Computed values

Sn4Ni2Pd(0001) surface in R-3m, rhombohedral, 8.9 Å film; GAM; E_vac − EF 3.8 eV
ZnSc6Se5(010) surface in C2/m, monoclinic, 17.2 Å film; hybrid DFT (HSE06); E_vac − EF 2.8 eV
RbO2F2(010) surface in C2/m, monoclinic, 4.4 Å film; v2-sregTM (remark: doubtful: the cells may differ in a second way, such as a distortion that only some of them made, so their differences needn't come from the stated change); E_vac − EF 5.7 eV
Cu4Au(010) surface in Immm, orthorhombic, 5.3 Å film; r2SCAN+D4 (remark: doubtful: the k-mesh, or the interpolation on it, may be too coarse); E_vac − EF 4.6 eV
Al3CuRu2(100) surface in P4/nmm, tetragonal, 6.3 Å film; HSE12s; E_vac − EF 4.8 eV
MoTaO4(110) surface in I4_1md, tetragonal, 9.7 Å film; DFT (r2SCAN); E_vac − EF 5.2 eV
Zn2Fe(001) surface in Cmcm, orthorhombic, 8.4 Å film; DFT (PBEsol); E_vac − EF 4.7 eV
Zn2CuAu(100) surface in Pmmn, orthorhombic, 11.0 Å film; DFT (LDA); E_vac − EF 5.0 eV
Sb2SSeTe, Sn substituting for Sb (site 4 of 6) in a sheet, 1 in 18; hybrid DFT (HSE06) (remark: doubtful: the cells may differ in a second way, such as a distortion that only some of them made, so their differences needn't come from the stated change); E_vac − EF 5.2 eV
AlPd2Y3(110) surface in P4/mmm, tetragonal, 4.9 Å film; AM05; E_vac − EF 2.5 eV
HfZrCS in R3m, (11-20) surface, 6.7 Å film; DFT (PBEsol); E_vac − EF 3.6 eV
LuPo in Fm-3m, (110) surface, 6.5 Å film; r2SCAN+SOC; E_vac − EF 3.2 eV
Ga5Au2(001) surface in C2/c, monoclinic, 9.8 Å film; hybrid DFT (HSE06); E_vac − EF 4.2 eV
Pt5Co(110) surface in P4/mmm, tetragonal, 7.7 Å film; SOGGA; E_vac − EF 5.5 eV
Y5Pd4In in P4/mmm, (101) surface, 13.7 Å film; rev-vdW-DF2; E_vac − EF 3.9 eV
VNbCSn(11-20) surface in P-6m2, hexagonal, 6.3 Å film; hybrid DFT (HSE06); E_vac − EF 3.9 eV
MoTaS2Se2 in P2/m, monoclinic, freestanding sheet, 3 layers; N12 (remark: doubtful); E_vac − EF 5.7 eV
AlIr2W(110) surface in P4/mmm, tetragonal, 4.0 Å film; SCAN+rVV10; E_vac − EF 5.1 eV
SnAuPd4(110) surface in C2/m, monoclinic, 14.2 Å film; DFT (LDA); E_vac − EF 5.0 eV
Hf3N(11-20) surface in P6_322, hexagonal, 5.5 Å film; DFT (r2SCAN); E_vac − EF 3.4 eV
PbAu2Y2, film, in (100) orientation,, about 8 Å thick, with Cd for the outermost Au; DFT (r2SCAN); E_vac − EF 3.6 eV
CoAg3Cu2 in C2/m, (110) surface, 10.3 Å film; vdW-DF-C09; E_vac − EF 4.3 eV
Cr2B(100) surface in I4/mcm, tetragonal, 5.1 Å film; DFT (r2SCAN) (remark: doubtful); E_vac − EF 3.7 eV [experimental value: Cr2B (phase not stated): work function 2.46 eV (thermionic emission)]
L12 PtNi3 in Pm-3m, (111) surface, 4.2 Å film; DFT (PBEsol); E_vac − EF 5.3 eV
Sn4NiLa2(010) surface in Amm2, orthorhombic, 11.3 Å film; SOGGA; E_vac − EF 3.7 eV
NiTe in R3m, rhombohedral, freestanding sheet, 2 layers; r2SCAN+D3(BJ); E_vac − EF 4.7 eV
Pd4PtTa2(001) surface in C2/m, monoclinic, 12.6 Å film; DFT (r2SCAN); E_vac − EF 4.6 eV
SnInZn2Ba(100) surface in P4/nmm, tetragonal, 9.3 Å film; hybrid DFT (HSE06); E_vac − EF 3.5 eV
TiRhZn in P-3m1, (11-20) surface, 8.7 Å film; DFT (PBEsol); E_vac − EF 4.3 eV
Mn3Sb, film, in (111) orientation,, about 9 Å thick, with Ni for the outermost Mn; DFT (LDA); E_vac − EF 4.8 eV
Fe2Sb3 in R-3c, (10-11) surface, 7.8 Å film; hybrid DFT (HSE06) (remark: doubtful); E_vac − EF 4.5 eV
Ir4LaGe6(001) surface in I-42m, tetragonal, 13.4 Å film; r2SCAN+SOC; E_vac − EF 4.9 eV